formula, case, method, remark, result
amorphous GaZnO_x (Ga/Zn = 1/1), "mean spectrum of 8 random O atoms, sample 1, generated by quenching, no defect introduced, smeared by 1 eV, energy axis anchored to the peak position measured for ZnO", r2SCAN with half a core hole, such values missed their lab check; a learned potential made the glass, "E_onset (O K-edge, σ = 0.25 Mb) 532.32 eV; centroid energy of the O K-edge absorption spectrum between 528 and 548 eV 539.08 eV; O K-edge NEXAFS peak energy (sole peak) 535.2 eV"
6-layer stack of BN in Ab Ca Ab Ca Ab Bc stacking, "stacking written from the bottom layer up, anion sites capitalized", optB86b-vdW, not checked against measurements, atom-averaged electrostatic potential of layer 2 minus that of layer 1 (counting from the bottom) -112.4 mV; atom-averaged electrostatic potential of layer 3 minus that of layer 2 (counting from the bottom) 135.5 mV; atom-averaged electrostatic potential of layer 4 minus that of layer 3 (counting from the bottom) -134.7 mV; atom-averaged electrostatic potential of layer 5 minus that of layer 4 (counting from the bottom) 139.4 mV; atom-averaged electrostatic potential of layer 6 minus that of layer 5 (counting from the bottom) 117.9 mV